First-principles data

Q: What does DFT-PBEsol give for orthorhombic GaZn4Ti4Zr4Si3 [I222, No. 23]?
A: The average bond length from Si to its 12 closest atoms is 2.830 Å.